Computed values

[DFT-r2SCAN] HfMnPt₂ (P4/mmm, #123): mean Hf Bader volume = 12.1 Å^3, mean Mn Bader volume = 11.3 Å^3, mean Pt Bader volume = 20.5 Å^3
[DFT-r2SCAN] Er₃Co₂Ge₄ (C2/m, #12): mean Er Bader volume = 15.8 Å^3, mean Co Bader volume = 14.4 Å^3, mean Ge Bader volume = 21.8 Å^3
[DFT-r2SCAN] LuPt₂Si₂ (I4/mmm, #139): mean Lu Bader volume = 14.4 Å^3, mean Pt Bader volume = 21.5 Å^3, mean Si Bader volume = 13.1 Å^3
[DFT-r2SCAN] HfTa₂Mo₃ (P4/mmm, #123): mean Hf Bader volume = 14.6 Å^3, mean Ta Bader volume = 15.7 Å^3, mean Mo Bader volume = 18.9 Å^3
[DFT-r2SCAN] Zr₂TiNi₄Sb₄ (Pm, #6): mean Zr Bader volume = 14.5 Å^3, mean Ti Bader volume = 11.3 Å^3, mean Ni Bader volume = 14.8 Å^3, mean Sb Bader volume = 25.3 Å^3
[DFT-r2SCAN] AgAl₁₁O₁₇ (Ama2, #40): mean Ag Bader volume = 24.8 Å^3, mean Al Bader volume = 3.3 Å^3, mean O Bader volume = 14.1 Å^3
[DFT-r2SCAN] BaSc₄Si₅O₁₇ (P2₁/m, #11): mean Ba Bader volume = 23.7 Å^3, mean Sc Bader volume = 8.8 Å^3, mean Si Bader volume = 2.7 Å^3, mean O Bader volume = 14.9 Å^3
[DFT-r2SCAN] β-TiPt: mean Ti Bader volume = 9.5 Å^3, mean Pt Bader volume = 22.1 Å^3
[r2SCAN+rVV10] C₁₆H₁₃N₃O₂ (P1̄, #2): mean C Bader volume = 10.0 Å^3, mean H Bader volume = 6.5 Å^3, mean O Bader volume = 16.7 Å^3, mean N Bader volume = 12.6 Å^3
[r2SCAN+rVV10] CeAmPo₆ (Amm2, #38): mean Ce Bader volume = 22.6 Å^3, mean Am Bader volume = 23.5 Å^3, mean Po Bader volume = 38.1 Å^3
[r2SCAN+rVV10] NaVO₂(IO₃)₂·H₂O (P2₁, #4): mean Na Bader volume = 8.3 Å^3, mean V Bader volume = 7.3 Å^3, mean H Bader volume = 1.8 Å^3, mean I Bader volume = 15.5 Å^3, mean O Bader volume = 15.7 Å^3
[DFT-r2SCAN] ZrZn₃ (P6₃/mmc, #194): mean Zr Bader volume = 15.1 Å^3, mean Zn Bader volume = 16.3 Å^3
[r2SCAN+U] Li₅VO₄ (P1̄, #2): mean Li Bader volume = 2.8 Å^3, mean V Bader volume = 8.3 Å^3, mean O Bader volume = 15.1 Å^3
[r2SCAN+U] Ba2CrTaO6 (Fm-3m): mean Ba Bader volume = 20.5 Å^3, mean Cr Bader volume = 7.8 Å^3, mean Ta Bader volume = 8.9 Å^3, mean O Bader volume = 12.2 Å^3
[DFT-r2SCAN] Na₂UF₈ (I4/mmm, #139): mean Na Bader volume = 8.2 Å^3, mean U Bader volume = 13.3 Å^3, mean F Bader volume = 15.2 Å^3
[DFT-r2SCAN] BaCaSc₂F₁₀ (I4/mmm, #139): mean Ba Bader volume = 22.5 Å^3, mean Ca Bader volume = 10.9 Å^3, mean Sc Bader volume = 8.0 Å^3, mean F Bader volume = 12.3 Å^3
[DFT-r2SCAN] V5Ge3B (P63/mcm): mean V Bader volume = 10.1 Å^3, mean Ge Bader volume = 17.7 Å^3, mean B Bader volume = 10.7 Å^3
[DFT-r2SCAN] Rb₃K₅H₈ (R3̄m, #166): mean Rb Bader volume = 31.3 Å^3, mean K Bader volume = 24.6 Å^3, mean H Bader volume = 21.5 Å^3
[DFT-r2SCAN] Y₃HgCd₃Ga₂ (P6̄2m, #189): mean Y Bader volume = 17.4 Å^3, mean Hg Bader volume = 27.5 Å^3, mean Cd Bader volume = 23.6 Å^3, mean Ga Bader volume = 26.9 Å^3
[DFT-r2SCAN] NbVPd4 (C2/m): mean Nb Bader volume = 13.1 Å^3, mean V Bader volume = 10.5 Å^3, mean Pd Bader volume = 16.7 Å^3
[DFT-r2SCAN] BaCm2F8 (C2/m): mean Ba Bader volume = 23.3 Å^3, mean Bader volume per curium atom = 16.4 Å^3, mean F Bader volume = 13.9 Å^3
[DFT-r2SCAN] LaY₃Co₈ (R3m, #160): mean La Bader volume = 19.8 Å^3, mean Y Bader volume = 14.5 Å^3, mean Co Bader volume = 15.7 Å^3
[r2SCAN+U] Np₂NCl₃ (C2/m, #12): mean Np Bader volume = 20.8 Å^3, mean N Bader volume = 16.3 Å^3, mean Cl Bader volume = 30.1 Å^3
[DFT-r2SCAN] LaMg₂Ag₃ (P4/mmm, #123): mean La Bader volume = 24.1 Å^3, mean Mg Bader volume = 6.5 Å^3, mean Ag Bader volume = 29.2 Å^3